r2SCAN+rVV10 predicts that K2CuSbSe4 (C2) has a net spin moment of 0.0 μ_B/atom.

hybrid DFT (HSE06) predicts that Ga1 O6 Ta1 Ti1 (P4_2nm, No. 102) has a net spin moment of 0.0 μ_B/atom.

r2SCAN+rVV10 predicts that Ba2HgAs2 (Ibam) has a net spin moment of 0.0 μ_B/atom.

DFT (PBE) gives ZrCo3 (P-4m2) a net spin moment of 0.7 μ_B/atom.